Formula  Space group  System  Functional  Remark  Result  observed
CaAu3P2  P63/mmc  -  DFT-PBEsol  -  net spin moment 0.00 μB per atom  -
monoclinic CsAsSe2  #14  -  DFT-HSE06  -  calculated band gap Eg 2.49 eV  -
Zn2P2Se6  R-3  start: r²SCAN  G0W0@r2SCAN  -  lowest direct r2SCAN+G0W0 bandgap 2.72 eV; offset of the smallest direct gap above the band gap in G0W0 starting from r2SCAN 0.27 eV  -
rhombohedral Li2C6I  #160  -  r2SCANh  -  average volume per atom 12.8 A^3/atom  -
hexagonal Zr6MoTe2  #189  wavelength: 633, thickness: 10  PBEsol, for the best-conducting or the mean polarisation  above a zero of ε1 at 0.60 eV that is too damped to count  lowest plasmon energy for the most conductive or the average polarisation 17.75 eV  -
triclinic Hg8Sb3O4F15  #2  -  an independent-particle absorption spectrum (r2SCAN, shifted to HSE06's gap)  -  refractive-index anisotropy at 589 nm 0.358; refractive index at a wavelength of 589 nm 1.97; calculated absorption onset relative to the band gap 0.12 eV  -
trigonal Bi2Po2Te  #164  -  r2SCAN+D4  -  crystal density 8.63 g/cm3; signed distance to the hull of all other phases (positive above) -9 meV/atom  -
rhombohedral ScOCl (scandium oxychloride)  #166  -  DFT-r2SCAN  -  crystal density 3.17 g/cm3; signed distance to the hull of all other phases (positive above) -44 meV/atom; E_coh 6.00 eV per atom  -
Sc3AsO6  I213  -  r2SCAN+D4  -  net spin moment 0.00 μB per atom  -
tetragonal MgPd2Cd  #123  -  DFT-PBEsol  -  room-temperature resistivity 5.1 μΩ cm  -
orthorhombic Li2SbAs  #19  -  DFT-r2SCAN  without LO-TO splitting  maximum zone-center phonon frequency (no LO-TO splitting) 329 cm-1  -
trigonal Pr6O7Se2  #157  -  DFT-r2SCAN  -  crystal density 6.23 g/cm3; signed distance to the hull of all other phases (positive above) 53 meV/atom  -
monoclinic CaIn7Sn  #8  -  DFT-r2SCAN  -  average volume per atom 26.9 A^3/atom  -
thortveitite-type Cd2As2O7  C2/m  -  DFT-r2SCAN  -  net spin moment 0.00 μB per atom  -
tetragonal Cu2ZnO4  #141  -  DFT-r2SCAN  -  crystal density 5.57 g/cm3; signed distance to the hull of all other phases (positive above) 36 meV/atom; E_coh 3.84 eV per atom  -
rhombohedral SrZnSn2O6  #146  -  DFT-r2SCAN  -  average volume per atom 12.8 A^3/atom  -
HgUO4  R-3m  -  r2SCAN+D4  -  crystal density 10.72 g/cm3  -
SrHgPb  P63mc  -  DFT-r2SCAN  -  average volume per atom 30.5 A^3/atom  -
ullmannite-type PdSbS  #198  -  anisotropic Eliashberg theory in PBEsol  -  superconducting transition temperature from anisotropic Eliashberg theory 0.6 K  -
FrLaO2  R-3m  -  DFT-r2SCAN  -  formation energy -2.73 eV per atom  -
orthorhombic RbSn2F5  #44  gap: G0W0, wavelength: 240, thickness: 500  an independent-particle absorption spectrum (r2SCAN+rVV10, shifted to G0W0's gap)  -  calculated absorption onset relative to the band gap 0.06 eV; difference in optical absorption threshold between polarizations 0.06 eV  -
cubic Ti3AuO  #221  -  DFT-r2SCAN  -  crystal density 8.50 g/cm3; signed distance to the hull of all other phases (positive above) -41 meV/atom; E_coh 5.48 eV per atom; total density of states (TDOS) at EF 0.65 per eV per atom  -
rhombohedral CsInMo2O8  #148  temperature: 300  DFT-r2SCAN  -  4ph scattering rate Γ_4ph normalised by the total rate for heat-carrying modes at 300 K (BTE with r2SCAN force constants) 29 %; phonon mean free path at 50% cumulative lattice thermal conductivity at 300 K (BTE, r2SCAN) 3.9 nm  -
orthorhombic InOCl (indium oxychloride)  #59  -  optB86b-vdW  -  crystal density 4.66 g/cm3; signed distance to the hull of all other phases (positive above) -4 meV/atom  density = 4.64 g/cm³
trigonal LaMgNSe  #156  -  DFT-r2SCAN  -  hydrostatic piezoelectric coefficient dh 0.4 pC/N; minimum principal piezoelectric strain coefficient for a field along the polar axis -2.0 pC/N; largest shear component of the piezoelectric tensor dij 8.7 pC/N; maximum thickness-shear mode (TSM) coupling k² 1.8 %  -
orthorhombic KBaIr4Sb4  #65  -  phonons alone in r2SCAN, at 300 K  -  r2SCAN electron mean free path at 300 K 4.5 nm  -
MgPd2As  Fm-3m  -  DFT-r2SCAN  -  crystal density 8.31 g/cm3; signed distance to the hull of all other phases (positive above) 104 meV/atom; E_coh 3.68 eV per atom; total density of states (TDOS) at EF 0.40 per eV per atom  -
monoclinic Bi2ClF5  #8  -  optB86b-vdW  -  calculated band gap Eg 4.04 eV  -
sulvanite-type copper tantalum sulfide  #215  -  r2SCAN+rVV10 with independent particles and HSE06's gap, at 589 nm  -  refractive-index anisotropy Δn at 589 nm (when below the direct energy gap) 0.000; refractive index n at 589 nm (below the direct band gap) 2.66  -
tetragonal SrPd2As2  #139  -  DFT-PBEsol  -  logarithmic average phonon frequency ω_log 7.7 meV; London penetration depth λL in the clean limit 52 nm; coherence length ξ of the defect-free superconductor 346 nm; spread of SC gap Δ(k) over the FS 76 %; electron–phonon coupling constant times mean square phonon energy 91 meV²  -
orthorhombic Li2Sb  #63  -  r2SCAN+rVV10  -  crystal density 3.82 g/cm3; signed distance to the hull of all other phases (positive above) 42 meV/atom; E_coh 2.63 eV per atom; total density of states (TDOS) at EF 0.17 per eV per atom  Li2Sb (Mg2Ga type, P-62c): density = 3.79 g/cm³ (directly measured density)
monoclinic Cu2ZrBr6  #8  -  DFT-HSE06  -  calculated smallest direct gap 3.04 eV  -